First-principles data

Task: estimate the DFT-r2SCAN result for Ba3Ge2N4 (C2/m, no. 12).
Answer: net moment 0.00 μB per atom

Task: estimate the DFT-r2SCAN result for V2W3MoO17 (P-1, no. 2).
Answer: net moment 0.00 μB per atom

Q: What does r2SCAN+U give for Mg7MnO8 (Fm-3m, no. 225)?
A: The largest atomic moment is 4.21 μB, the magnetisation is 0.00 T and the lead of parallel spins over the best other order is -3 meV per magnetic atom.

Task: estimate the r2SCAN+rVV10 result for the (10-1) facet of ZnBe4Se4S (P21, no. 4).
Answer: surface energy 0.64 J/m²